Calculated properties

Q: What does HSE12 give for a Nb2RuCo3(10-10) slab (P6_3/mmc) (12.4 Å slab)?
A: The density of electronic states g(E) within roughly 0.2 eV on either side of the Fermi level is 0.332 states/eV per atom, the spin polarization ratio near the Fermi energy is 9.90 % and the maximum local spin moment is 2.330 μB.

Q: What does BEEF-vdW give for a sheet of Zr2VSe6 (R-3) (2 layers)?
A: The density of electronic states g(E) within roughly 0.2 eV on either side of the Fermi level is 0.540 states/eV per atom, the spin polarization ratio near the Fermi energy is 85.76 % and the maximum local spin moment is 1.279 μB.

Task: estimate the PBEsol result for an YRh2Zn4(100) slab (P4_2/mnm) (11.0 Å slab).
Answer: density of electronic states g(E) within roughly 0.2 eV on either side of the Fermi level 0.354 states/eV per atom

Task: estimate the r2SCAN+SOC result for a SrMgAl4(10-10) slab (P6/mmm) (12.0 Å slab) (remark: doubtful).
Answer: density of electronic states g(E) within roughly 0.2 eV on either side of the Fermi level 0.392 states/eV per atom

Q: What does vdW-DF3-opt2 give for the (001) surface of PdAu2Cu2Zn2 (C2/m) (18.8 Å film)?
A: The density of electronic states g(E) within roughly 0.2 eV on either side of the Fermi level is 0.285 states/eV per atom.

Task: estimate the LDA result for a TaPd2Cu(110) slab (P4/mmm) (8.0 Å slab) (remark: doubtful).
Answer: density of electronic states g(E) within roughly 0.2 eV on either side of the Fermi level 0.757 states/eV per atom

Q: What does r2SCAN give for the (100) surface of SrPdNiGa5 (Imm2) (10.0 Å film)?
A: The density of electronic states g(E) within roughly 0.2 eV on either side of the Fermi level is 0.437 states/eV per atom.

Task: estimate the BEEF-vdW result for MgSc5Ni4 (P4/mmm).
Answer: density of electronic states g(E) within roughly 0.2 eV on either side of the Fermi level 0.758 states/eV per atom